First-principles data

At the DFT (PBEsol) level, NbC (niobium carbide) (space group Cmcm) shows a formation energy of -0.26 eV/atom. In experiments on NbC (Fm-3m), the formation enthalpy is -138.9 kJ/mol (298 K).
According to PET-MAD-S 1.6 (machine-learned potential), TiCuAl₂ (space group P-6m2) has a formation energy of -0.20 eV/atom.